DFT results

With HSE06 ΔSCF on r²SCAN+rVV10 geometries, we obtain for a surface Zr atom (bonded to 6 O, and to Co of the adsorbate; 1.1 Å below the adsorbate-free surface's top heavy atom) beside intact adsorbed CoCp(CO)2 on pristine (-111) facet of m-ZrO2 (coverage = 0.75/nm2) (remark: its lab check passed, but had no case like this; less sure, as electrons probably drifted into a level that the hole pulls down; less sure for a transition metal in a compound) a XPS chemical shift of Zr 3d5/2 from the substrate component of -0.05 eV.